## β-Si$_3$N$_4$(0001) with 6.0 NH$_2$/nm² and 6.0 NH/nm², band of the antisymmetric C-H stretch of CH3 bonded to O (5 modes per cell) at the reacting site after the step N-H* + Hf(OMe)4 → N-Hf(OMe)3* + MeOH, 1.5 nm² cell
DFT-PBEsol results
remark: the product may have lower forms
average length of the stretching bonds: 1.111 angstrom

## Ti$_5$Si$_3$ (P6$_3$/mcm), point defect $\mathrm{Ti_{i}}$
DFT-r2SCAN results
remark: this method missed its lab check on diffusion in compounds; its lowest form is Ti on Si's site plus Si interstitial; a lower path may exist; uses lower magnetic states in which it wasn't relaxed
E$_m$ in the basal plane: 2.71 eV
E$_a$ for diffusion in the a–b plane, formation energy included, stoichiometric material at 300 °C: 5.45 eV
E$_m$ (⊥ c) from the lowest metastable minimum on the path: 2.50 eV

## bare W(110), reaction MoCl5 → MoCl4* + Cl* at a full inhibitor layer of diethyl sulfide (bound by Et2S → C2H5S* + C2H5*; 2.7 per nm²), 1.48 nm² cell
r²SCAN+rVV10 results
remark: not checked against measurements; from a constrained structure, not a true saddle; the inhibitors move aside, over an unknown barrier
E$_{TS}$ relative to the separated reactants: -3.31 eV
activation barrier from the adsorbed state: 0.66 eV
ΔE$_{TS}$ = E$_{TS}$(with inhibitor) − E$_{TS}$(without inhibitor), best site on each surface: 3.45 eV

## reaction Al(CH3CH(CH2)CH3)(Cp)* → Al(Cp)* + CH3CH(CH2)CH3* on Al-terminated Al3Ti(110)
RPBE//rev-vdW-DF2 results
remark: no saddle, as the path falls straight to the products; the top lies below the separated reactants or products
maximum energy along the proposed reaction path, relative to the adsorbed reactant: -0.03 eV

## Cl-passivated Si(001)-(2×1) with rebonded SB step edges, reaction SiH4(g) + Cl* → SiH3* + HCl(g) (exchange with a surface group; the two bonds swap partners) at a surface Si atom that is rebonded to a step, 4.73 nm² cell
transition-state theory on RPBE//r²SCAN+rVV10 results
remark: not checked against measurements
log10 r (r in s⁻¹ per free site), from the gas phase at 1 Torr and 400 °C: -14.9
log10 r (r in s⁻¹ per free site), from the gas phase at 1 Torr and 600 °C: -10.6
log10 r (r in s⁻¹ per free site), from the gas phase at 1 Torr and 800 °C: -7.9
log10 r (r in s⁻¹ per free site), from the gas phase at 1 Torr and 1000 °C: -6.0

## hydroxylated HfO$_2$ (monoclinic) (-111), 2.3 terminal + 2.3 bridging OH/nm^2, reaction O-Hf(C5H5)(NMe2)2* + H2O → O-Hf(C5H5)(NMe2)(OH)* + HNMe2 (co-reactant's ligand exchange; following O-H* + HfCp(NMe2)3 → O-Hf(C5H5)(NMe2)2* + HNMe2; the grafted Hf is bonded to two O of the surface), 1.31 nm² cell
ωB97M-V//r²SCAN+rVV10 results
remark: not checked against measurements
precursor-state adsorption energy before reaction (negative = bound): -1.34 eV
overall reaction energy, from separated reactants to separated products: -1.02 eV
reaction energy excluding product desorption (separated reactants to adsorbed products): -0.03 eV

## amorphous In-Ga-Zn oxide (In:Ga:Zn = 3:1:1), Ga atom (bonded to 4 O; 3.25 Å from the defect) at interstitial H (charge -1; as a hydroxyl; nearest metals Zn at 2.3 Å, Zn at 2.5 Å, In at 2.5 Å, In at 2.8 Å and Ga at 3.0 Å)
LAK on r²SCAN geometries results
remark: such values missed their lab check; a learned potential made the glass; metals trap two of the electrons, and in HSE06 such forms are almost never as stable as charge +1; includes a lasting rearrangement of the glass
⁷¹Ga C_Q: 17.6 MHz

## zinc-blende GaSb (F-43m), H on Sb's site
DFT-HSE06 results
shortest H–Ga bond length, q = +2: 1.60 angstrom
Δr(H) from the lattice site, q = +2: 0.92 angstrom
shortest H–Ga bond length, q = 0: 1.60 angstrom
Δr(H) from the lattice site, q = 0: 1.00 angstrom
shortest H–Ga bond length, q = -2: 1.66 angstrom
Δr(H) from the lattice site, q = -2: 1.26 angstrom

## wurtzite AlN, point defect $\mathrm{Zn_{Al}}$, net spin 2 μB at charge +1 and 1 μB at charge 0
HISS results
remark: such values missed their lab check
E$_{em}$ for electron capture at q = +1 (vertical, if radiative): 5.30 eV
vertical photoionization energy for hole emission from charge state +1: 1.31 eV

## amorphous gallium zinc oxide with an atomic Ga:Zn ratio of 5:1, Ga atom (neighbours O at 1.76, 1.84 and 1.86 Å; H at 1.62 Å; nearest metal Ga at 2.95 Å; 1.62 Å from the defect) at an O vacancy holding one H (charge +1; as H on metal; the missing O was bonded to 3 Ga; nearest metals Ga at 1.7 Å, Ga at 1.8 Å, Ga at 2.2 Å, Ga at 3.5 Å and Ga at 3.5 Å)
DFT-r2SCAN results
remark: such values missed their lab check; a learned potential made the glass
⁷¹Ga C_Q: -25.9 MHz
asymmetry parameter η of the electric field gradient tensor: 0.39

## DB_Si (Si2O back-bond configuration) with added Cl near the HfO$_2$/Si(001) interface, 0.5 Å into the Si from interface 1, the upper (001) face of Si against HfO2
DFT-HSE06 results
remark: one site in one model; the passivant also bonds to other atoms
total spin moment in charge state 0: 0.00 μ_B
shortest bond length of the Cl atom, to Si, charge state 0: 2.079 angstrom
IAO partial charge on Cl (charge state 0): -0.26 e

## Al (Fm-3m), free-standing 0.69 nm thick (111) film, 3 atomic layers, with 7.3 F atoms/nm² adsorbed in an ordered layer on the top face, 300 K, current along [10-1], by projection on atomic spheres
DFT-r2SCAN results
remark: partly reconstructed from the ideal cut
relative contribution of adsorbed fluorine to the ballistic conductance: 4.7 %
fraction of the ballistic conductance carried by layer 1 from the top: 27.9 %
fraction of the ballistic conductance carried by layer 2 from the top: 33.4 %
fraction of the ballistic conductance carried by layer 3 from the top: 33.9 %

## InGaZnO$_4$ (amorphous, low density, 4.75 g/cm³), Ga atom (bonded to 5 O at 1.85 to 2.02 Å), defect-free, quenched sample 6
r²SCAN with semicore states results
remark: such values missed their lab check; a learned potential made the glass
⁷¹Ga C_Q: -11.2 MHz

## cubic In$_2$O$_3$, point defect $\mathrm{P_{O}}$, net spin 1 μB at charge +4 and 0 μB at charge +3
HISS results
remark: it has rearranged away from the named sites; one charge is never the lowest (negative U); one vibration describes it poorly; the host also self-traps holes; such barriers missed their lab check, and real ones can be far lower
classical hole trapping barrier from configuration-coordinate potential energy curves, defect charge +3 before capture: 0.21 eV
non-radiative hole-capture barrier by Marcus theory, starting from charge state +3: 0.14 eV

## gas-phase dissociative electron attachment e⁻ + TaEtCl3 → TaCl3⁻ + C2H5
B2GP-PLYP-D3(BJ)//ωB97X-D3(BJ) results
remark: not checked against measurements; a ground state's spin is unsure
thermochemical onset at 0 K: 1.51 eV

## amorphous In-Ga-Zn oxide (In:Ga:Zn = 1:3:6), O atom (neighbours Zn at 1.89 Å (which has 4 O), In at 2.03 Å (4 O), In at 2.06 Å (6 O); 3.86 Å from the defect) at an O vacancy (charge +1; the missing O was bonded to 1 In, 1 Ga and 1 Zn; nearest metals In at 2.1 Å, Ga at 2.2 Å, Zn at 2.4 Å, Zn at 3.2 Å and Ga at 3.2 Å)
HSE06 on r²SCAN geometries results
remark: a learned potential made the glass; it may ionize in a larger cell; this form is never the stable one in HSE06
spin-up minus spin-down s-electron count in the atomic PAW sphere: 0.004 electrons
p component of the local spin magnetization in the PAW sphere: 0.039 electrons